Computed values

α-quartz (SiO2) (0001) with 9.7 geminal SiOH/nm², 9.7 OH/nm² replaced by Cl, recoil ejection of SiCl3 from the surface, one run with SiCl3 recoiling as a unit at an initial 15.58 eV along the outward normal, bound to the surface by 1 Si–O bond, its Si starting 1.94 Å below the uppermost atom, 1.44 nm² supercell at 0 K
functional: r²SCAN molecular dynamics
restoring force on SiCl3 at 218.84 fs: -0.50 eV/Å
restoring force on SiCl3 at 269.05 fs: -0.15 eV/Å
restoring force on SiCl3 at 317.05 fs: -0.08 eV/Å
restoring force on SiCl3 at 364.71 fs: -0.04 eV/Å
restoring force on SiCl3 at 409.71 fs: -0.07 eV/Å